Computed values

According to PBE0-D3(BJ) on r2SCAN+rVV10 geometries, the reaction Si-CH3 + HCl → Si-Cl + CH4 of one molecule with one Si-CH3 bond in amorphous Si₄₀C₄₄H₆₀ (SiC:H, [H] = 42 at.%) (at one 1.88 Å bond picked for a low transition state and as typical, with the attacked Si bonded to 4 C, and the leaving C to 3 H and 1 Si at angles of 106°, 108° and 120° to the bond) (remark: the glass is a bond-switching model; a higher saddle may lie on the way) has a calculated gap of the cell at Γ (at the transition state) of 4.33 eV. According to PBE0-D3(BJ) on r2SCAN+rVV10 geometries, the reaction Si-H + H2O → Si-OH + H2 of one molecule with one Si-H bond in hydrogenated amorphous SiCN with 39 atomic percent hydrogen (simulated as Si₃₆N₂₂C₂₈H₅₄) (for one typical Si–H bond of length 1.49 Å, with Si bound to 1 H and 3 C and the departing H bound to 1 Si) (remark: the glass is a bond-switching model) has a calculated gap of the cell at Γ (before the molecule comes) of 5.46 eV, a calculated gap of the cell at Γ (with the molecule beside it, before it reacts) of 5.46 eV, a calculated gap of the cell at Γ (at the transition state) of 5.42 eV and a calculated gap of the cell at Γ (in the product) of 5.50 eV. According to PBE0-D3(BJ) on r2SCAN+rVV10 geometries, the reaction Al-N + NH3 → Al-NH2 + H-N of one molecule with one Al-N bond in glassy AlN (one site picked for a low TS, d(Al–N) = 1.86 Å, CN(attacked Al) = 4 N, CN(leaving N) = 4 Al, ∠Al–N–Al = 86°, 107°, 162° to the bond) (remark: a learned potential made the glass; the attacked bond doesn't fully break) has a calculated gap of the cell at Γ (at the transition state) of 4.34 eV and a calculated gap of the cell at Γ (in the product) of 4.32 eV. At the r2SCAN+rVV10 level, the reaction Si-N + NH3 → Si-NH2 + H-N of one molecule with one Si-N bond in glassy Hf₂Si₂O₅N₂ (one bond picked for low TS energy, r = 1.78 Å, attacked Si coordination: 2 O + 2 N, leaving N coordination: 1 Si + 3 Hf (98°, 112°, 136° to the bond)) (remark: a learned potential made the glass; the highest of 2 saddles; a higher saddle may lie on the way) shows a calculated gap of the cell at Γ (at the transition state) of 3.27 eV. At the PBE0-D3(BJ) on r2SCAN+rVV10 geometries level, the reaction Zr-O + H2O → Zr-OH + H-O of one molecule with one Zr-O bond in glassy Zr₂Al₂O₇ (single typical site, bond length 2.38 Å, first shell of target Zr: 7 O, of leaving O: 1 Al and 3 Zr, angles to the bond at O: 87°, 90°, 129°) (remark: a learned potential made the glass; the molecule splits at another bond first; the attacked bond doesn't fully break) shows a calculated gap of the cell at Γ (in the product) of 5.92 eV. At the PBE0-D3(BJ) on r2SCAN+rVV10 geometries level, the reaction Si-C + H2 → Si-H + H-C of one molecule with one Si-C bond in amorphous SiBCN with 8% H (modelled as Si28B24N54C8H10) (at one 1.9 Å bond picked as typical, with the attacked Si bonded to 2 N and 2 C, and the leaving C to 2 B and 2 Si at angles of 95°, 115° and 130° to the bond) (remark: the glass is a bond-switching model; this glass's gap and easiest reactions may be those of defects) shows a calculated gap of the cell at Γ (before the molecule comes) of 4.30 eV, a calculated gap of the cell at Γ (with the molecule beside it, before it reacts) of 4.18 eV, a calculated gap of the cell at Γ (at the transition state) of 3.74 eV and a calculated gap of the cell at Γ (in the product) of 4.28 eV. According to PBE0-D3(BJ) on r2SCAN+rVV10 geometries, the reaction Ta-O + H2O → Ta-OH + H-O of one molecule with one Ta-O bond in amorphous Ta2O5 (at one 2.05 Å bond picked as typical, with the attacked Ta bonded to 6 O, and the leaving O to 3 Ta at angles of 108° and 124° to the bond) (remark: a learned potential made the glass; the attacked bond doesn't fully break) has a calculated gap of the cell at Γ (in the product) of 5.54 eV. At the PBE0-D3(BJ) on r2SCAN+rVV10 geometries level, the reaction Si-N + H2O → Si-OH + H-N of one molecule with one Si-N bond in a-SiN:H ([H] = 20 at.%, cell composition Si₄₄N₆₂H₂₆) (for one representative 1.76 Å Si–N bond, attacked Si coordinated by 4 N, leaving N by 3 Si, at 120° and 122° to the breaking bond) (remark: the glass is a bond-switching model; the attacked bond doesn't fully break) shows a calculated gap of the cell at Γ (at the transition state) of 6.10 eV and a calculated gap of the cell at Γ (in the product) of 5.91 eV. According to PBE0-D3(BJ) on r2SCAN+rVV10 geometries, the reaction P-O + H2 → P-H + H-O of one molecule with one P-O bond in phosphosilicate glass with one P to eight Si (modelled as Si32P4O74) (at one 1.58 Å bond picked for a low transition state, with the attacked P bonded to 4 O, and the leaving O to 1 P and 1 Si at an angle of 143° to the bond) (remark: the glass is a bond-switching model) has a calculated gap of the cell at Γ (before the molecule comes) of 7.79 eV, a calculated gap of the cell at Γ (with the molecule beside it, before it reacts) of 7.82 eV and a calculated gap of the cell at Γ (in the product) of 7.74 eV. At the PBE0-D3(BJ) on r2SCAN+rVV10 geometries level, the reaction Si-O + H2 → Si-H + H-O of one molecule with one Si-O bond in OSG (SiCOH) with one methyl group per three Si atoms (modeled as Si₃₀C₁₀O₅₅H₃₀) (scission of a representative 1.61 Å bond, with 4 O around the attacked silicon and 2 Si subtending 142° at the leaving oxygen) (remark: the glass is a bond-switching model) shows a calculated gap of the cell at Γ (before the molecule comes) of 8.08 eV, a calculated gap of the cell at Γ (with the molecule beside it, before it reacts) of 8.13 eV, a calculated gap of the cell at Γ (at the transition state) of 7.12 eV and a calculated gap of the cell at Γ (in the product) of 7.86 eV. At the PBE0-D3(BJ) on r2SCAN+rVV10 geometries level, the reaction Si-CH3 + H2S → Si-SH + CH4 of one molecule with one Si-CH3 bond in Si₂₇C₁₈O₄₅H₅₄ model of organosilicate glass (SiCOH) with a methyl-to-silicon ratio of 2:3 (for one representative 1.83 Å Si–C bond, attacked Si coordinated by 3 O and 1 C, leaving C by 3 H and 1 Si, at 109°, 110° and 113° to the breaking bond) (remark: the glass is a bond-switching model) shows a calculated gap of the cell at Γ (before the molecule comes) of 7.88 eV, a calculated gap of the cell at Γ (with the molecule beside it, before it reacts) of 6.51 eV, a calculated gap of the cell at Γ (at the transition state) of 6.06 eV and a calculated gap of the cell at Γ (in the product) of 7.01 eV. At the PBE0-D3(BJ) on r2SCAN+rVV10 geometries level, the reaction Si-N + H2S → Si-SH + H-N of one molecule with one Si-N bond in glassy Si₃N₄ (single reaction site picked for a low TS: breaking bond 1.82 Å, first shell of attacked Si 4 N, first shell of leaving N 3 Si, angles to the bond at leaving atom 90° and 134°) (remark: a learned potential made the glass) shows a calculated gap of the cell at Γ (before the molecule comes) of 5.17 eV and a calculated gap of the cell at Γ (in the product) of 5.25 eV. According to PBE0-D3(BJ) on r2SCAN+rVV10 geometries, the reaction Si-O + HBr → Si-Br + H-O of one molecule with one Si-O bond in glassy Si₂N₂O (at a typical Si–O–Si linkage of 126°, breaking bond 1.64 Å, target Si bonded to 1 O and 3 N, leaving O to 2 Si) (remark: a learned potential made the glass) has a calculated gap of the cell at Γ (before the molecule comes) of 5.91 eV, a calculated gap of the cell at Γ (with the molecule beside it, before it reacts) of 5.89 eV and a calculated gap of the cell at Γ (in the product) of 5.98 eV. At the r2SCAN+rVV10 level, the reaction Si-N + H2O → Si-OH + H-N of one molecule with one Si-N bond in Si-rich hydrogenated amorphous silicon nitride (a-SiN:H, 13 at.% H, Si₅₂N₅₆H₁₆ supercell) (for one representative 1.71 Å Si–N bond, attacked Si coordinated by 4 N, leaving N by 3 Si, at 105° and 117° to the breaking bond) (remark: the glass is a bond-switching model) shows a calculated gap of the cell at Γ (before the molecule comes) of 2.51 eV and a calculated gap of the cell at Γ (with the molecule beside it, before it reacts) of 2.52 eV. According to PBE0-D3(BJ) on r2SCAN+rVV10 geometries, the reaction P-O + NH3 → P-NH2 + H-O of one molecule with one P-O bond in borophosphosilicate glass with three B and two P to 14 Si (modelled as Si28B6P4O75) (at one 1.56 Å bond picked as typical, with the attacked P bonded to 4 O, and the leaving O to 1 P and 1 Si at an angle of 151° to the bond) (remark: the glass is a bond-switching model) has a calculated gap of the cell at Γ (before the molecule comes) of 7.81 eV, a calculated gap of the cell at Γ (with the molecule beside it, before it reacts) of 6.19 eV and a calculated gap of the cell at Γ (in the product) of 7.55 eV. According to PBE0-D3(BJ) on r2SCAN+rVV10 geometries, the reaction Si-O + HF → Si-F + H-O of one molecule with one Si-O bond in amorphous Zn2SiO4 (at one 1.65 Å bond picked for a low product, with the attacked Si bonded to 4 O, and the leaving O to 1 Si and 2 Zn at angles of 119° and 123° to the bond) (remark: a learned potential made the glass; the molecule splits at another bond first) has a calculated gap of the cell at Γ (in the product) of 4.86 eV. At the PBE0-D3(BJ) on r2SCAN+rVV10 geometries level, the reaction Si-N + H2O → Si-OH + H-N of one molecule with one Si-N bond in amorphous SiOCN with 11% H (modelled as Si40O40N18C10H14) (at one 1.72 Å bond picked as typical, with the attacked Si bonded to 2 O and 2 N, and the leaving N to 3 Si at angles of 122° and 127° to the bond) (remark: the glass is a bond-switching model; the attacked bond doesn't fully break) shows a calculated gap of the cell at Γ (at the transition state) of 5.91 eV and a calculated gap of the cell at Γ (in the product) of 5.80 eV. According to PBE0-D3(BJ) on r2SCAN+rVV10 geometries, the reaction Al-O + HCl → Al-Cl + H-O of one molecule with one Al-O bond in glassy Al₂O₃ (for one representative 1.83 Å Al–O bond, attacked Al coordinated by 5 O, leaving O by 3 Al, at 98° and 107° to the breaking bond) (remark: a learned potential made the glass; the molecule falls apart with no barrier; the attacked bond doesn't fully break) has a calculated gap of the cell at Γ (in the product) of 5.88 eV. According to PBE0-D3(BJ) on r2SCAN+rVV10 geometries, the reaction La-O + HF → La-F + H-O of one molecule with one La-O bond in glassy LaAlO₃ (one site picked for a low TS, d(La–O) = 2.79 Å, CN(attacked La) = 6 O, CN(leaving O) = 4 La, ∠La–O–La = 87°, 127°, 130° to the bond) (remark: a learned potential made the glass) has a calculated gap of the cell at Γ (before the molecule comes) of 6.04 eV. At the PBE0-D3(BJ) on r2SCAN+rVV10 geometries level, the reaction Hf-O + HCl → Hf-Cl + H-O of one molecule with one Hf-O bond in glassy HfO₂ (single reaction site picked for a low TS: breaking bond 2.21 Å, first shell of attacked Hf 7 O, first shell of leaving O 3 Hf, angles to the bond at leaving atom 93° and 122°) (remark: a learned potential made the glass) shows a calculated gap of the cell at Γ (before the molecule comes) of 6.33 eV. At the PBE0-D3(BJ) on r2SCAN+rVV10 geometries level, the reaction Si-Si + HF → Si-F + H-Si of one molecule with one Si-Si bond in a-SiO_x with x = 1.75 (simulation cell: Si₄₀O₇₀) (at one 2.37 Å Si–Si bond selected for a low-lying TS, attacked centre linked to 3 O and 1 Si, leaving centre to 3 O and 1 Si with its back bonds at 107°, 110° and 112° to that bond) (remark: the glass is a bond-switching model) shows a calculated gap of the cell at Γ (before the molecule comes) of 6.54 eV, a calculated gap of the cell at Γ (with the molecule beside it, before it reacts) of 6.56 eV and a calculated gap of the cell at Γ (in the product) of 6.59 eV. At the PBE0-D3(BJ) on r2SCAN+rVV10 geometries level, the reaction Si-C + NH3 → Si-NH2 + H-C of one molecule with one Si-C bond in hybrid organosilica glass (SiCOH) with CH₂ substituted for one in four bridging oxygens (simulation cell Si₃₂C₁₆O₄₈H₃₂) (at one 1.86 Å Si–C linkage selected for a low-energy saddle point, target Si bonded to 2 O and 2 C, leaving C to 2 H and 2 Si, with Si–C–X angles of 105°, 106° and 126°) (remark: the glass is a bond-switching model) shows a calculated gap of the cell at Γ (before the molecule comes) of 7.17 eV, a calculated gap of the cell at Γ (with the molecule beside it, before it reacts) of 6.89 eV, a calculated gap of the cell at Γ (at the transition state) of 4.83 eV and a calculated gap of the cell at Γ (in the product) of 6.96 eV. According to PBE0-D3(BJ) on r2SCAN+rVV10 geometries, the reaction Si-O + NH3 → Si-NH2 + H-O of one molecule with one Si-O bond in amorphous organosilicate dielectric (SiCOH) containing one -CH3 group per silicon atom (simulated as Si₂₂C₂₂O₃₃H₆₆) (at a typical Si–O–Si linkage of 133°, breaking bond 1.63 Å, target Si bonded to 3 O and 1 C, leaving O to 2 Si) (remark: the glass is a bond-switching model) has a calculated gap of the cell at Γ (before the molecule comes) of 7.60 eV, a calculated gap of the cell at Γ (with the molecule beside it, before it reacts) of 7.03 eV, a calculated gap of the cell at Γ (at the transition state) of 6.90 eV and a calculated gap of the cell at Γ (in the product) of 7.06 eV. According to PBE0-D3(BJ) on r2SCAN+rVV10 geometries, the reaction Mg-O + HF → Mg-F + H-O of one molecule with one Mg-O bond in glassy MgSiO₃ (at one 3.05 Å bond picked as typical, with the attacked Mg bonded to 5 O, and the leaving O to 2 Si at angles of 77° and 149° to the bond) (remark: a learned potential made the glass) has a calculated gap of the cell at Γ (before the molecule comes) of 5.89 eV and a calculated gap of the cell at Γ (with the molecule beside it, before it reacts) of 6.25 eV. At the r2SCAN+rVV10 level, the reaction Al-O + H2O → Al-OH + H-O of one molecule with one Al-O bond in glassy MgAl₂O₄ (one representative site: d(Al–O) = 1.82 Å, attacked Al neighbors 5 O, leaving O neighbors 2 Al + 1 Mg, ∠Al–O–X = 98°, 116° from this bond) (remark: a learned potential made the glass; the molecule falls apart with no barrier) shows a calculated gap of the cell at Γ (in the product) of 4.13 eV. At the PBE0-D3(BJ) on r2SCAN+rVV10 geometries level, the reaction Ti-O + NH3 → Ti-NH2 + H-O of one molecule with one Ti-O bond in glassy TiO₂ (scission of a representative 1.82 Å bond, with 5 O around the attacked titanium and 2 Ti subtending 146° at the leaving oxygen) (remark: a learned potential made the glass; the attacked bond doesn't fully break) shows a calculated gap of the cell at Γ (at the transition state) of 4.66 eV and a calculated gap of the cell at Γ (in the product) of 4.57 eV. At the PBE0-D3(BJ) on r2SCAN+rVV10 geometries level, the reaction Si-O + H2O → Si-OH + H-O of one molecule with one Si-O bond in glassy Y₂Si₂O₇ (one site chosen for a low-lying TS, bond length 1.57 Å, attacked Si neighbors: 4 O, leaving O neighbors: 1 Si + 1 Y, Si–O–Y angle: 139°) (remark: a learned potential made the glass; the highest of 2 saddles; the attacked bond doesn't fully break; a higher saddle may lie on the way) shows a calculated gap of the cell at Γ (at the transition state) of 6.71 eV. At the r2SCAN+rVV10 level, the reaction Hf-O + H2O → Hf-OH + H-O of one molecule with one Hf-O bond in amorphous HfSiO4 (at one 1.87 Å bond picked for a low product, with the attacked Hf bonded to 6 O, and the leaving O to 2 Hf at an angle of 149° to the bond) (remark: a learned potential made the glass) shows a calculated gap of the cell at Γ (before the molecule comes) of 4.76 eV. At the PBE0-D3(BJ) on r2SCAN+rVV10 geometries level, the reaction Zr-O + H2 → Zr-H + H-O of one molecule with one Zr-O bond in glassy ZrO₂ (for one representative 2.12 Å Zr–O bond, attacked Zr coordinated by 7 O, leaving O by 3 Zr, at 107° and 108° to the breaking bond) (remark: a learned potential made the glass) shows a calculated gap of the cell at Γ (before the molecule comes) of 5.95 eV and a calculated gap of the cell at Γ (with the molecule beside it, before it reacts) of 5.92 eV. At the PBE0-D3(BJ) on r2SCAN+rVV10 geometries level, the reaction La-O + HF → La-F + H-O of one molecule with one La-O bond in glassy La₂O₃ (one representative bond of length 2.39 Å between the attacked La (bound to 6 O) and the departing O (bound to 4 La, at 91°, 99° and 159° to the bond)) (remark: a learned potential made the glass; the molecule falls apart with no barrier; the attacked bond doesn't fully break) shows a calculated gap of the cell at Γ (in the product) of 5.66 eV. According to PBE0-D3(BJ) on r2SCAN+rVV10 geometries, the reaction Hf-O + H2O → Hf-OH + H-O of one molecule with one Hf-O bond in glassy HfAl₂O₅ (at one 3.89 Å bond picked for a low transition state and for a low product, with the attacked Hf bonded to 6 O, and the leaving O to 1 Al and 2 Hf at angles of 64°, 67° and 134° to the bond) (remark: a learned potential made the glass) has a calculated gap of the cell at Γ (before the molecule comes) of 6.34 eV and a calculated gap of the cell at Γ (with the molecule beside it, before it reacts) of 6.53 eV. According to PBE0-D3(BJ) on r2SCAN+rVV10 geometries, the reaction Si-Si + NH3 → Si-NH2 + H-Si of one molecule with one Si-Si bond in hydrogenated amorphous silicon, with 10% H (modelled as H12Si108) (at one 2.49 Å bond picked for a low transition state, with the attacked Si bonded to 4 Si, and the leaving Si to 4 Si at angles of 82°, 111° and 132° to the bond) (remark: a learned potential made the glass; the highest of 2 saddles) has a calculated gap of the cell at Γ (at the transition state) of 2.27 eV.